With PW6B95-D3(BJ)//ωB97X-D3(BJ), we obtain for the post-reactive complex in the gas-phase reaction of TaH(CH3O)4 with H2 to give TaH2(CH3O)3 and CH3OH (singlet state) (remark: not checked against measurements) an enthalpy at 298 K relative to the separated reactants of 88.1 kJ/mol.